LiReO3 (space group R3c) | r2SCAN, for the best-conducting or the mean polarisation | lowest plasmon resonance energy (max-conductivity or avg. polarization): 2.60 eV
ZrCu2Be (space group Fm-3m) | PBE | magnetization M: 0.00 μB per atom
TiHfSeS5 (space group Pm) | r2SCAN+rVV10 | E_form: -1.23 eV per atom
LiPaN2 (lithium protactinium nitride) (space group R-3m) | r2SCAN | total (electronic + ionic) dielectric constant: 29.1
Li2Zn2In3P5 (lithium zinc indium phosphide) (space group I-4m2) | r2SCAN+rVV10 | average volume per atom: 20.4 Å3/atom
SnGeI4 (space group P2/m) | r2SCAN | average in-plane electron effective mass (r2SCAN): 0.26 m_e
CaRh6P4 (calcium rhodium phosphide) (space group P-6m2), wavelength: 633, thickness: 10 | r2SCAN, from the optical spectrum | conduction-electron plasma energy: 2.90 eV
CsPb2Ta3O10 (cesium lead tantalum oxide) (space group Amm2), gap: HSE06, wavelength: 589, thickness: 500 | r2SCAN with independent particles and HSE06's gap, where absorption reaches 1 per μm (remark: by direct transitions alone, 1.37 eV above the indirect gap) | optical absorption edge taken at α = 1 μm⁻¹: 4.95 eV